Relaxed structures from a DFT study of Rh(acac)3 adsorbed on Rh(211) precovered with 10.1 H per nm²

They can include metastable forms and reference structures, such as a clean host or a free molecule. Learned potentials proposed many of the starting structures, and made any amorphous part.

A slab (C15H39O6Rh121), relaxed in rev-vdW-DF2 with the first 60 atoms held:
181
Lattice="13.4753 0 0 -2.6951 13.2031 0 0 0 30" pbc="T T F"
Rh 6.738 0 6
Rh -0.27 1.32 6
Rh 6.199 2.641 6
Rh -0.808 3.961 6
Rh 5.66 5.281 6
Rh -1.347 6.601 6
Rh 5.121 7.922 6
Rh -1.887 9.242 6
Rh 4.582 10.562 6
Rh -2.426 11.883 6
Rh 2.156 0.44 6.778
Rh 8.624 1.76 6.778
Rh 1.617 3.081 6.778
Rh 8.085 4.401 6.778
Rh 1.078 5.721 6.778
Rh 7.546 7.042 6.778
Rh 0.539 8.362 6.778
Rh 7.007 9.682 6.778
Rh 0 11.002 6.778
Rh 6.468 12.323 6.778
Rh 11.05 0.88 7.556
Rh 4.043 2.2 7.556
Rh 10.511 3.521 7.556
Rh 3.504 4.841 7.556
Rh 9.972 6.161 7.556
Rh 2.965 7.482 7.556
Rh 9.433 8.802 7.556
Rh 2.426 10.122 7.556
Rh 8.894 11.443 7.556
Rh 1.887 12.763 7.556
Rh 0 0 8.334
Rh 6.468 1.32 8.334
Rh -0.539 2.641 8.334
Rh 5.929 3.961 8.334
Rh -1.078 5.281 8.334
Rh 5.39 6.601 8.334
Rh -1.617 7.922 8.334
Rh 4.851 9.242 8.334
Rh -2.156 10.562 8.334
Rh 4.312 11.883 8.334
Rh 8.894 0.44 9.112
Rh 1.887 1.76 9.112
Rh 8.355 3.081 9.112
Rh 1.347 4.401 9.112
Rh 7.816 5.721 9.112
Rh 0.808 7.042 9.112
Rh 7.277 8.362 9.112
Rh 0.27 9.682 9.112
Rh 6.738 11.002 9.112
Rh -0.269 12.323 9.112
Rh 4.312 0.88 9.89
Rh 10.78 2.2 9.89
Rh 3.773 3.521 9.89
Rh 10.241 4.841 9.89
Rh 3.234 6.161 9.89
Rh 9.702 7.482 9.89
Rh 2.695 8.802 9.89
Rh 9.163 10.122 9.89
Rh 2.156 11.443 9.89
Rh 8.624 12.763 9.89
Rh 6.72 0.001 10.639
Rh 13.187 1.317 10.639
Rh 6.186 2.639 10.643
Rh 12.653 3.962 10.639
Rh 12.115 6.603 10.639
Rh 5.101 7.912 10.639
Rh 11.572 9.242 10.645
Rh 4.564 10.559 10.644
Rh 11.035 11.879 10.642
Rh 5.644 5.28 10.652
Rh 2.123 0.431 11.408
Rh 8.594 1.755 11.414
Rh 1.584 3.075 11.403
Rh 8.059 4.397 11.414
Rh 1.054 5.723 11.406
Rh 7.521 7.038 11.419
Rh 0.515 8.36 11.411
Rh 6.976 9.675 11.414
Rh -0.021 10.999 11.406
Rh 6.446 12.315 11.41
Rh 11.054 0.879 12.183
Rh 4.041 2.203 12.178
Rh 10.513 3.525 12.183
Rh 3.503 4.854 12.197
Rh 9.979 6.167 12.185
Rh 2.962 7.485 12.243
Rh 9.436 8.802 12.189
Rh 2.409 10.124 12.207
Rh 8.904 11.438 12.187
Rh 1.884 12.748 12.191
Rh 6.452 1.301 13.031
Rh 12.886 2.635 13.007
Rh 5.898 3.958 13.019
Rh 12.362 5.282 13.009
Rh 5.37 6.603 13.027
Rh 11.831 7.914 13.026
Rh 4.845 9.218 12.995
Rh 11.289 10.558 13.017
Rh 4.298 11.894 12.998
Rh 10.741 13.199 13.012
Rh 8.901 0.424 13.735
Rh 1.33 4.388 13.724
Rh 6.734 11.021 13.749
Rh 1.859 1.756 13.764
Rh 8.345 3.08 13.774
Rh 7.814 5.716 13.777
Rh 0.819 7.061 13.759
Rh 7.264 8.352 13.762
Rh 0.249 9.684 13.752
Rh -0.29 12.332 13.755
H 4.975 10.634 14.126
H 1.088 0.244 14.446
Rh 4.259 0.906 14.438
H 7.609 1.548 14.447
H 0.547 2.842 14.422
Rh 3.722 3.49 14.424
H 7.028 4.182 14.45
H 0.004 5.54 14.377
H -1.056 10.779 14.43
Rh 10.748 2.195 14.468
Rh 10.217 4.832 14.468
Rh 3.215 6.101 14.544
H 6.515 6.822 14.455
Rh 9.686 7.469 14.473
H -0.504 8.157 14.452
Rh 2.724 8.832 14.501
Rh 9.162 10.12 14.485
Rh 8.582 12.766 14.472
Rh 2.142 11.437 14.565
H 2.956 13.019 14.652
H 3.981 7.617 14.859
H 7.394 9.77 14.951
H 11.511 0.98 15.495
H 4.509 2.309 15.482
H 10.965 3.606 15.497
H 10.448 6.252 15.493
H 9.985 8.904 15.46
H 9.404 11.56 15.473
H 5.197 11.238 16.131
O 3.18 9.546 16.427
C 3.08 10.917 16.438
H 0.92 4.003 16.451
H -0.35 5.274 16.589
H 4.289 12.707 16.582
H 3.236 4.554 16.724
C 1.809 11.522 16.732
C 4.373 11.624 16.747
H 5.554 4.846 16.753
C 3.052 5.637 16.766
C 1.66 6.004 16.881
H 6.207 6.505 16.851
H -1.43 10.951 16.905
H -0.615 12.539 16.85
H 1.802 12.606 16.9
C 0.62 4.925 16.965
O 1.232 7.192 17.044
C 5.522 5.783 17.322
C 0.665 10.858 17.317
C 4.139 6.367 17.366
C -0.652 11.575 17.372
H 4.62 11.427 17.802
O 0.693 9.725 17.889
H 0.502 4.704 18.042
O 4.029 7.46 18.008
Rh 2.347 8.566 18.003
H 5.879 5.617 18.35
H -0.942 11.72 18.425
O 3.299 9.934 19.116
O 1.598 7.564 19.577
C 3.253 9.939 20.398
H 3.687 12.023 20.634
H 5.099 10.963 20.742
C 1.8 7.93 20.787
C 4.041 11.059 21.026
C 2.562 9.03 21.212
H 0.041 7.046 21.622
H 1.477 6.015 21.69
C 1.125 7.05 21.808
H 3.96 11.058 22.119
H 2.628 9.192 22.286
H 1.318 7.384 22.833

A slab (C15H39O6Rh121), relaxed in rev-vdW-DF2 with the first 60 atoms held:
181
Lattice="13.4753 0 0 -2.6951 13.2031 0 0 0 30" pbc="T T F"
Rh 6.738 0 6
Rh -0.27 1.32 6
Rh 6.199 2.641 6
Rh -0.808 3.961 6
Rh 5.66 5.281 6
Rh -1.347 6.601 6
Rh 5.121 7.922 6
Rh -1.887 9.242 6
Rh 4.582 10.562 6
Rh -2.426 11.883 6
Rh 2.156 0.44 6.778
Rh 8.624 1.76 6.778
Rh 1.617 3.081 6.778
Rh 8.085 4.401 6.778
Rh 1.078 5.721 6.778
Rh 7.546 7.042 6.778
Rh 0.539 8.362 6.778
Rh 7.007 9.682 6.778
Rh 0 11.002 6.778
Rh 6.468 12.323 6.778
Rh 11.05 0.88 7.556
Rh 4.043 2.2 7.556
Rh 10.511 3.521 7.556
Rh 3.504 4.841 7.556
Rh 9.972 6.161 7.556
Rh 2.965 7.482 7.556
Rh 9.433 8.802 7.556
Rh 2.426 10.122 7.556
Rh 8.894 11.443 7.556
Rh 1.887 12.763 7.556
Rh 0 0 8.334
Rh 6.468 1.32 8.334
Rh -0.539 2.641 8.334
Rh 5.929 3.961 8.334
Rh -1.078 5.281 8.334
Rh 5.39 6.601 8.334
Rh -1.617 7.922 8.334
Rh 4.851 9.242 8.334
Rh -2.156 10.562 8.334
Rh 4.312 11.883 8.334
Rh 8.894 0.44 9.112
Rh 1.887 1.76 9.112
Rh 8.355 3.081 9.112
Rh 1.347 4.401 9.112
Rh 7.816 5.721 9.112
Rh 0.808 7.042 9.112
Rh 7.277 8.362 9.112
Rh 0.27 9.682 9.112
Rh 6.738 11.002 9.112
Rh -0.269 12.323 9.112
Rh 4.312 0.88 9.89
Rh 10.78 2.2 9.89
Rh 3.773 3.521 9.89
Rh 10.241 4.841 9.89
Rh 3.234 6.161 9.89
Rh 9.702 7.482 9.89
Rh 2.695 8.802 9.89
Rh 9.163 10.122 9.89
Rh 2.156 11.443 9.89
Rh 8.624 12.763 9.89
Rh 13.193 1.319 10.636
Rh 6.178 2.641 10.646
Rh 12.652 3.964 10.642
Rh 5.645 5.279 10.642
Rh 12.112 6.601 10.645
Rh 5.11 7.922 10.647
Rh 4.571 10.561 10.637
Rh 4.028 13.201 10.643
Rh 11.573 9.237 10.655
Rh 11.029 11.874 10.655
Rh 2.131 0.436 11.412
Rh 8.599 1.757 11.401
Rh 1.588 3.074 11.416
Rh 8.06 4.402 11.402
Rh 1.05 5.719 11.418
Rh 7.522 7.048 11.417
Rh 0.516 8.36 11.415
Rh 6.991 9.673 11.425
Rh -0.027 10.995 11.42
Rh 6.441 12.312 11.417
Rh 11.049 0.88 12.189
Rh 4.047 2.201 12.193
Rh 10.51 3.514 12.189
Rh 3.508 4.841 12.186
Rh 9.969 6.178 12.18
Rh 2.959 7.482 12.188
Rh 9.412 8.817 12.222
Rh 2.428 10.123 12.186
Rh 8.876 11.455 12.225
Rh 1.894 12.764 12.184
Rh 13.457 0.018 13.003
Rh 6.438 1.315 13.005
Rh -0.521 2.628 13.008
Rh 5.898 3.972 13.025
Rh 12.37 5.279 13.023
Rh 5.379 6.584 13.012
Rh 11.834 7.903 13.018
Rh 4.825 9.261 13.001
Rh 4.287 11.865 13.028
Rh 11.254 10.544 13.065
Rh 8.866 0.459 13.749
Rh 1.85 1.761 13.747
Rh 7.812 5.713 13.713
Rh 6.723 11.003 13.733
Rh -0.258 12.305 13.743
Rh 8.319 3.078 13.762
Rh 1.327 4.403 13.752
Rh 0.774 7.023 13.756
Rh 0.247 9.69 13.759
Rh 7.276 8.341 13.862
H 5.496 8.008 14.127
H -1.521 9.301 14.216
H -2.027 11.964 14.157
H 7.546 1.555 14.446
H 7.008 4.206 14.448
Rh 10.204 4.827 14.428
H 5.41 12.099 14.432
Rh 4.327 0.872 14.478
Rh 10.744 2.221 14.452
Rh 3.774 3.531 14.482
H 0.001 5.49 14.466
Rh 3.203 6.153 14.464
Rh 9.672 7.443 14.526
Rh 2.671 8.798 14.476
Rh 9.106 10.146 14.547
Rh 2.125 11.431 14.472
Rh 8.618 12.813 14.505
H 12.472 2.451 14.667
H 2.576 0.521 14.91
H 1.982 3.16 14.941
H 0.917 8.448 14.953
H 10.823 6.289 15.161
H 4.651 2.322 15.425
H 4.057 4.971 15.455
H 3.333 7.547 15.516
H 2.959 10.233 15.463
H 2.455 12.86 15.455
H 10.749 3.592 15.553
C 7.357 8.331 16.027
O 7.674 9.672 16.145
H -1.661 12.799 16.235
H 0.189 1.177 16.276
H 5.684 6.982 16.316
C 8.464 7.388 16.34
H 5.248 8.713 16.313
H 8.125 6.344 16.401
C 9.677 12.634 16.404
O 9.777 11.291 16.474
C 11.126 0.134 16.62
C 6.01 7.986 16.624
C 0.191 0.149 16.664
H 11.22 1.232 16.664
H 7.903 0.051 16.818
H 8.902 1.519 16.961
C 9.567 7.652 17.241
H 10.131 5.55 17.282
C 7.252 12.852 17.29
C 8.727 0.52 17.379
H 11.454 6.697 17.641
H 6.099 8.018 17.722
H 0.329 0.176 17.761
C 10.38 6.499 17.772
O 9.889 8.778 17.758
Rh 8.607 10.328 17.806
O 7.181 11.744 17.9
H 8.408 0.59 18.43
H 10.186 6.427 18.855
O 7.471 9.256 19.064
O 9.673 11.196 19.273
C 7.6 9.307 20.339
C 9.491 10.949 20.515
H 6.686 7.405 20.713
H 5.597 8.79 20.878
C 6.62 8.438 21.083
C 8.532 10.075 21.054
H -2.017 11.485 21.16
H 10.265 12.784 21.299
C 10.416 11.703 21.434
H 8.507 9.985 22.138
H 6.795 8.45 22.164
H 10.254 11.445 22.487

A slab (C15H39O6Rh121), relaxed in rev-vdW-DF2 with the first 60 atoms held:
181
Lattice="13.4753 0 0 -2.6951 13.2031 0 0 0 30" pbc="T T F"
Rh 6.738 0 6
Rh -0.27 1.32 6
Rh 6.199 2.641 6
Rh -0.808 3.961 6
Rh 5.66 5.281 6
Rh -1.347 6.601 6
Rh 5.121 7.922 6
Rh -1.887 9.242 6
Rh 4.582 10.562 6
Rh -2.426 11.883 6
Rh 2.156 0.44 6.778
Rh 8.624 1.76 6.778
Rh 1.617 3.081 6.778
Rh 8.085 4.401 6.778
Rh 1.078 5.721 6.778
Rh 7.546 7.042 6.778
Rh 0.539 8.362 6.778
Rh 7.007 9.682 6.778
Rh 0 11.002 6.778
Rh 6.468 12.323 6.778
Rh 11.05 0.88 7.556
Rh 4.043 2.2 7.556
Rh 10.511 3.521 7.556
Rh 3.504 4.841 7.556
Rh 9.972 6.161 7.556
Rh 2.965 7.482 7.556
Rh 9.433 8.802 7.556
Rh 2.426 10.122 7.556
Rh 8.894 11.443 7.556
Rh 1.887 12.763 7.556
Rh 0 0 8.334
Rh 6.468 1.32 8.334
Rh -0.539 2.641 8.334
Rh 5.929 3.961 8.334
Rh -1.078 5.281 8.334
Rh 5.39 6.601 8.334
Rh -1.617 7.922 8.334
Rh 4.851 9.242 8.334
Rh -2.156 10.562 8.334
Rh 4.312 11.883 8.334
Rh 8.894 0.44 9.112
Rh 1.887 1.76 9.112
Rh 8.355 3.081 9.112
Rh 1.347 4.401 9.112
Rh 7.816 5.721 9.112
Rh 0.808 7.042 9.112
Rh 7.277 8.362 9.112
Rh 0.27 9.682 9.112
Rh 6.738 11.002 9.112
Rh -0.269 12.323 9.112
Rh 4.312 0.88 9.89
Rh 10.78 2.2 9.89
Rh 3.773 3.521 9.89
Rh 10.241 4.841 9.89
Rh 3.234 6.161 9.89
Rh 9.702 7.482 9.89
Rh 2.695 8.802 9.89
Rh 9.163 10.122 9.89
Rh 2.156 11.443 9.89
Rh 8.624 12.763 9.89
Rh 6.72 0 10.643
Rh 13.186 1.317 10.64
Rh 6.186 2.638 10.648
Rh 12.653 3.963 10.64
Rh 12.115 6.601 10.638
Rh 5.096 7.911 10.649
Rh 11.569 9.243 10.648
Rh 4.565 10.558 10.648
Rh 11.034 11.878 10.642
Rh 5.639 5.28 10.653
Rh 2.121 0.43 11.406
Rh 8.593 1.754 11.414
Rh 1.586 3.074 11.404
Rh 8.058 4.397 11.415
Rh 1.055 5.723 11.396
Rh 7.518 7.038 11.421
Rh 0.511 8.359 11.413
Rh 6.98 9.676 11.41
Rh -0.023 10.995 11.402
Rh 6.444 12.315 11.41
Rh 11.057 0.882 12.184
Rh 4.04 2.197 12.178
Rh 10.517 3.525 12.181
Rh 3.498 4.853 12.195
Rh 9.981 6.166 12.181
Rh 9.426 8.801 12.189
Rh 2.411 10.124 12.211
Rh 8.904 11.439 12.187
Rh 1.877 12.748 12.184
Rh 2.954 7.49 12.255
Rh 6.454 1.297 13.05
Rh 12.894 2.649 13.018
Rh 5.91 3.954 13.014
Rh -1.078 5.301 13.006
Rh 5.37 6.605 13.031
Rh 11.836 7.892 13.037
Rh 4.847 9.22 12.999
Rh 11.298 10.574 13.026
Rh 4.299 11.895 13.008
Rh 10.741 13.19 13.017
Rh 8.911 0.426 13.735
Rh 1.324 4.41 13.698
Rh 0.782 7.012 13.703
Rh 0.239 9.7 13.732
Rh 6.734 11.02 13.749
Rh -0.297 12.318 13.716
Rh 1.848 1.752 13.764
Rh 8.361 3.081 13.773
Rh 7.825 5.719 13.777
Rh 7.261 8.354 13.76
H 4.969 10.626 14.135
H -1.486 9.338 14.205
H 1.082 0.23 14.443
Rh 4.241 0.891 14.439
H 0.555 2.842 14.425
Rh 3.735 3.473 14.429
H 7.064 4.178 14.446
H 3.065 13.005 14.399
H 7.618 1.562 14.452
Rh 10.759 2.197 14.467
Rh 10.245 4.838 14.46
H 6.539 6.826 14.464
Rh 9.684 7.464 14.474
Rh 2.728 8.842 14.516
Rh 9.159 10.121 14.488
Rh 8.586 12.766 14.473
Rh 3.202 6.113 14.598
Rh 2.11 11.451 14.551
H 4.527 5.002 14.841
H 3.963 7.646 14.921
H 0.914 8.463 14.852
H 7.403 9.774 14.956
H 11.515 0.978 15.497
H 4.513 2.294 15.482
H 10.983 3.607 15.492
H 10.459 6.26 15.491
H 9.898 8.884 15.503
H 9.397 11.558 15.482
H -0.585 5.593 16.187
H 5.163 11.196 16.166
H 0.584 4.229 16.278
O 3.102 9.587 16.481
C 3.033 10.955 16.451
H -1.352 11.275 16.479
H 4.293 12.716 16.52
C 0.267 5.174 16.739
C 1.781 11.615 16.708
C 4.341 11.642 16.744
H 2.859 4.621 16.766
C 2.752 5.71 16.815
C 1.385 6.168 16.848
H 5.909 6.246 16.926
H 1.818 12.702 16.857
H -0.569 12.797 16.959
O 1.02 7.367 17.061
H 5.149 4.653 17.16
C -0.705 11.745 17.241
C 0.601 11.008 17.285
C 5.19 5.68 17.541
C 3.851 6.361 17.486
H -0.078 4.966 17.769
H 4.561 11.494 17.814
O 0.584 9.9 17.902
Rh 2.181 8.67 18.047
O 3.788 7.468 18.108
H -1.221 11.657 18.207
H 5.561 5.696 18.576
O 3.196 9.991 19.162
O 1.365 7.709 19.613
C 3.181 9.965 20.444
H 3.72 12.019 20.72
C 1.622 8.032 20.825
H 5.082 10.892 20.77
C 4.036 11.03 21.081
C 2.467 9.069 21.253
H 0.945 6.136 21.56
C 0.896 7.195 21.847
H -0.166 7.482 21.857
H 3.978 11.007 22.175
H 2.573 9.194 22.329
H 1.307 7.327 22.853

A slab (C15H39O6Rh121), relaxed in rev-vdW-DF2 with the first 60 atoms held:
181
Lattice="13.4753 0 0 -2.6951 13.2031 0 0 0 30" pbc="T T F"
Rh 6.738 0 6
Rh -0.27 1.32 6
Rh 6.199 2.641 6
Rh -0.808 3.961 6
Rh 5.66 5.281 6
Rh -1.347 6.601 6
Rh 5.121 7.922 6
Rh -1.887 9.242 6
Rh 4.582 10.562 6
Rh -2.426 11.883 6
Rh 2.156 0.44 6.778
Rh 8.624 1.76 6.778
Rh 1.617 3.081 6.778
Rh 8.085 4.401 6.778
Rh 1.078 5.721 6.778
Rh 7.546 7.042 6.778
Rh 0.539 8.362 6.778
Rh 7.007 9.682 6.778
Rh 0 11.002 6.778
Rh 6.468 12.323 6.778
Rh 11.05 0.88 7.556
Rh 4.043 2.2 7.556
Rh 10.511 3.521 7.556
Rh 3.504 4.841 7.556
Rh 9.972 6.161 7.556
Rh 2.965 7.482 7.556
Rh 9.433 8.802 7.556
Rh 2.426 10.122 7.556
Rh 8.894 11.443 7.556
Rh 1.887 12.763 7.556
Rh 0 0 8.334
Rh 6.468 1.32 8.334
Rh -0.539 2.641 8.334
Rh 5.929 3.961 8.334
Rh -1.078 5.281 8.334
Rh 5.39 6.601 8.334
Rh -1.617 7.922 8.334
Rh 4.851 9.242 8.334
Rh -2.156 10.562 8.334
Rh 4.312 11.883 8.334
Rh 8.894 0.44 9.112
Rh 1.887 1.76 9.112
Rh 8.355 3.081 9.112
Rh 1.347 4.401 9.112
Rh 7.816 5.721 9.112
Rh 0.808 7.042 9.112
Rh 7.277 8.362 9.112
Rh 0.27 9.682 9.112
Rh 6.738 11.002 9.112
Rh -0.269 12.323 9.112
Rh 4.312 0.88 9.89
Rh 10.78 2.2 9.89
Rh 3.773 3.521 9.89
Rh 10.241 4.841 9.89
Rh 3.234 6.161 9.89
Rh 9.702 7.482 9.89
Rh 2.695 8.802 9.89
Rh 9.163 10.122 9.89
Rh 2.156 11.443 9.89
Rh 8.624 12.763 9.89
Rh 13.192 1.318 10.638
Rh 6.178 2.64 10.646
Rh 12.651 3.963 10.642
Rh 5.644 5.278 10.643
Rh 12.11 6.603 10.647
Rh 5.112 7.922 10.645
Rh 4.571 10.563 10.636
Rh 4.027 13.2 10.644
Rh 11.574 9.239 10.65
Rh 11.03 11.875 10.65
Rh 2.131 0.439 11.408
Rh 8.599 1.756 11.402
Rh 1.587 3.074 11.416
Rh 8.059 4.403 11.403
Rh 1.049 5.715 11.415
Rh 7.524 7.05 11.417
Rh 0.518 8.359 11.414
Rh 6.987 9.672 11.431
Rh -0.027 10.999 11.412
Rh 6.444 12.308 11.423
Rh 11.048 0.88 12.19
Rh 4.047 2.2 12.194
Rh 10.508 3.513 12.19
Rh 3.506 4.842 12.186
Rh 9.966 6.181 12.185
Rh 2.963 7.482 12.185
Rh 9.424 8.824 12.221
Rh 2.43 10.125 12.18
Rh 8.885 11.457 12.224
Rh 1.891 12.764 12.187
Rh 13.47 0.003 12.981
Rh 6.434 1.311 13.004
Rh -0.524 2.626 13.012
Rh 5.887 3.962 13.022
Rh 12.365 5.27 13.02
Rh 5.381 6.583 13.014
Rh 11.825 7.92 13.009
Rh 4.825 9.261 13.005
Rh 11.264 10.566 13.037
Rh 4.282 11.864 13.031
Rh 8.866 0.455 13.75
Rh 1.844 1.747 13.74
Rh 1.324 4.401 13.749
Rh 7.8 5.704 13.703
Rh 6.729 11.003 13.736
Rh -0.293 12.313 13.737
Rh 8.314 3.075 13.763
Rh 0.789 7.036 13.767
Rh 0.254 9.688 13.771
Rh 7.285 8.342 13.857
H 5.514 8.01 14.123
H 7.547 1.55 14.446
H 7.004 4.196 14.449
Rh 10.194 4.824 14.43
H -0.501 8.152 14.441
H -1.068 10.789 14.449
H 5.414 12.096 14.436
Rh 4.319 0.866 14.48
Rh 10.741 2.219 14.452
Rh 3.764 3.533 14.484
H 0.007 5.499 14.452
Rh 3.193 6.16 14.463
Rh 9.684 7.436 14.542
Rh 2.647 8.802 14.46
Rh 2.134 11.425 14.471
Rh 8.634 12.807 14.495
Rh 9.17 10.163 14.565
H 12.469 2.448 14.67
H 2.572 0.528 14.917
H 1.982 3.155 14.936
H 10.356 8.944 15.059
H 10.788 6.254 15.228
H 4.624 2.318 15.434
H 4.029 4.965 15.465
H 2.883 10.21 15.499
H 2.423 12.853 15.47
H 10.751 3.593 15.552
H 3.18 7.532 15.555
C 7.308 8.329 16.019
O 7.604 9.671 16.137
H -1.676 12.694 16.108
H 0.234 1.097 16.254
H 5.645 6.959 16.28
C 8.415 7.385 16.342
H 5.192 8.687 16.285
H 8.071 6.343 16.375
C 9.678 12.591 16.398
O 9.739 11.248 16.509
C 0.223 0.057 16.609
C 11.158 0.141 16.611
C 5.958 7.964 16.598
H 11.294 1.234 16.653
H 7.917 0.19 16.822
H 8.984 1.615 16.928
H 10.033 5.535 17.329
C 9.46 7.633 17.316
C 7.255 12.905 17.262
C 8.772 0.629 17.361
H 0.43 0.039 17.695
H 6.034 7.99 17.697
C 10.261 6.472 17.849
H 11.336 6.681 17.756
Rh 8.502 10.332 17.819
O 9.743 8.747 17.869
O 7.123 11.791 17.851
H 8.479 0.725 18.417
H 10.034 6.374 18.923
O 7.297 9.319 19.058
O 9.551 11.196 19.302
C 7.399 9.38 20.336
C 9.333 10.965 20.541
H 6.485 7.488 20.754
H 5.371 8.862 20.778
C 6.383 8.538 21.064
C 8.336 10.126 21.065
H -2.173 11.403 21.25
H 10.189 12.776 21.299
C 10.266 11.694 21.475
H 8.282 10.049 22.149
H 6.493 8.607 22.152
H 10.048 11.48 22.527

A slab (C15H39O6Rh121), relaxed in rev-vdW-DF2 with the first 60 atoms held:
181
Lattice="13.4753 0 0 -2.6951 13.2031 0 0 0 30" pbc="T T F"
Rh 6.738 0 6
Rh -0.27 1.32 6
Rh 6.199 2.641 6
Rh -0.808 3.961 6
Rh 5.66 5.281 6
Rh -1.347 6.601 6
Rh 5.121 7.922 6
Rh -1.887 9.242 6
Rh 4.582 10.562 6
Rh -2.426 11.883 6
Rh 2.156 0.44 6.778
Rh 8.624 1.76 6.778
Rh 1.617 3.081 6.778
Rh 8.085 4.401 6.778
Rh 1.078 5.721 6.778
Rh 7.546 7.042 6.778
Rh 0.539 8.362 6.778
Rh 7.007 9.682 6.778
Rh 0 11.002 6.778
Rh 6.468 12.323 6.778
Rh 11.05 0.88 7.556
Rh 4.043 2.2 7.556
Rh 10.511 3.521 7.556
Rh 3.504 4.841 7.556
Rh 9.972 6.161 7.556
Rh 2.965 7.482 7.556
Rh 9.433 8.802 7.556
Rh 2.426 10.122 7.556
Rh 8.894 11.443 7.556
Rh 1.887 12.763 7.556
Rh 0 0 8.334
Rh 6.468 1.32 8.334
Rh -0.539 2.641 8.334
Rh 5.929 3.961 8.334
Rh -1.078 5.281 8.334
Rh 5.39 6.601 8.334
Rh -1.617 7.922 8.334
Rh 4.851 9.242 8.334
Rh -2.156 10.562 8.334
Rh 4.312 11.883 8.334
Rh 8.894 0.44 9.112
Rh 1.887 1.76 9.112
Rh 8.355 3.081 9.112
Rh 1.347 4.401 9.112
Rh 7.816 5.721 9.112
Rh 0.808 7.042 9.112
Rh 7.277 8.362 9.112
Rh 0.27 9.682 9.112
Rh 6.738 11.002 9.112
Rh -0.269 12.323 9.112
Rh 4.312 0.88 9.89
Rh 10.78 2.2 9.89
Rh 3.773 3.521 9.89
Rh 10.241 4.841 9.89
Rh 3.234 6.161 9.89
Rh 9.702 7.482 9.89
Rh 2.695 8.802 9.89
Rh 9.163 10.122 9.89
Rh 2.156 11.443 9.89
Rh 8.624 12.763 9.89
Rh 13.19 1.319 10.645
Rh 6.183 2.64 10.643
Rh 12.649 3.959 10.648
Rh 5.644 5.277 10.642
Rh 12.11 6.598 10.646
Rh 5.104 7.919 10.646
Rh 11.572 9.239 10.648
Rh 4.568 10.561 10.642
Rh 11.033 11.881 10.644
Rh 4.026 13.201 10.647
Rh 2.126 0.435 11.412
Rh 8.594 1.754 11.409
Rh 1.587 3.075 11.414
Rh 8.056 4.395 11.401
Rh 1.048 5.714 11.413
Rh 7.516 7.036 11.41
Rh 0.507 8.355 11.407
Rh 6.978 9.679 11.418
Rh -0.032 10.996 11.406
Rh 6.44 12.315 11.419
Rh 11.054 0.882 12.184
Rh 4.045 2.201 12.184
Rh 10.515 3.521 12.187
Rh 3.506 4.841 12.184
Rh 9.976 6.164 12.187
Rh 2.967 7.481 12.187
Rh 9.427 8.8 12.185
Rh 2.432 10.124 12.183
Rh 8.898 11.442 12.187
Rh 1.889 12.764 12.187
Rh 6.434 1.328 13.033
Rh 12.903 2.634 13.023
Rh 5.923 3.96 13.002
Rh 12.367 5.285 13.032
Rh 5.358 6.581 13.029
Rh 11.843 7.905 13.036
Rh 4.813 9.233 13.014
Rh 11.297 10.571 13.033
Rh 4.276 11.879 13.015
Rh 10.752 13.187 13.03
Rh 8.332 3.107 13.73
Rh 7.804 5.691 13.731
Rh 0.793 7.054 13.736
Rh 0.274 9.683 13.722
Rh -0.279 12.308 13.731
Rh 8.882 0.449 13.767
Rh 1.878 1.76 13.774
Rh 1.337 4.402 13.774
Rh 7.262 8.35 13.763
Rh 6.726 11 13.799
H -1.474 9.316 14.194
H 1.095 0.227 14.436
H 7.551 1.576 14.432
H 0.56 2.864 14.447
H 0.02 5.524 14.446
H 6.483 6.781 14.427
H 5.931 9.454 14.421
H 5.392 12.116 14.422
Rh 4.275 0.873 14.468
Rh 10.741 2.194 14.467
Rh 3.758 3.518 14.46
Rh 10.183 4.83 14.469
Rh 3.195 6.154 14.467
Rh 9.657 7.467 14.47
Rh 2.635 8.789 14.469
Rh 9.119 10.116 14.469
Rh 2.096 11.432 14.468
Rh 8.589 12.758 14.468
H 11.497 0.984 15.494
H 4.516 2.289 15.483
H 10.913 3.603 15.51
H 3.975 4.945 15.482
H 10.376 6.242 15.513
H 3.35 7.565 15.515
H 9.793 8.866 15.529
H 2.794 10.198 15.524
H 9.312 11.527 15.503
H 2.285 12.837 15.514
H -1.671 11.216 16.041
H 5.396 8.315 16.546
H 8.669 0.788 16.744
H 4.577 12.865 16.656
H 7.054 7.661 16.784
H 5.089 10.611 16.775
C -1.306 11.478 17.049
H -1.24 12.576 17.09
C 6.245 8.253 17.238
H -0.309 11.044 17.194
C 8.107 0.006 17.279
C 6.022 10.764 17.317
C 6.764 9.606 17.637
C 6.341 12.091 17.665
O 10.006 11.501 17.946
H 5.924 7.72 18.148
C 11.179 10.998 18.074
H 7.706 0.469 18.195
O 7.866 9.57 18.287
O 7.373 12.474 18.323
H -0.858 9.723 18.98
C -1.884 10.078 19.052
Rh 8.55 11.166 19.28
C 10.824 9.572 20.111
O 9.319 12.715 20.283
O 9.616 9.892 20.397
O 7.016 10.856 20.53
H -0.994 8.37 20.833
H 10.871 7.599 20.927
C 11.42 8.546 21.04
H 12.09 2.048 21.074
C 11.41 0.034 21.284
C 6.766 11.657 21.5
H 4.663 11.279 21.603
C 12.093 1.257 21.839
C 7.522 12.78 21.871
H 13.145 1.023 22.058
H 11.294 8.873 22.082
C 5.528 11.299 22.281
H 9.849 0.147 22.722
H 11.603 1.629 22.745
H 5.639 10.286 22.694
H 5.335 12.005 23.096
